Calculations on Fe3O8 [R-3m, no. 166] with r2SCAN+U yield a volume of 11 Å^3/atom. With r2SCAN, we obtain for Ru2PdZn9 [P4/mmm] a volume of 14 Å^3/atom. Calculations on Ti2Sr2O5 [Cc, no. 9] with r2SCAN+U yield a volume of 14 Å^3/atom. Calculations on PdFe3As8 [P2/m, no. 10] with r2SCAN yield a volume of 16 Å^3/atom.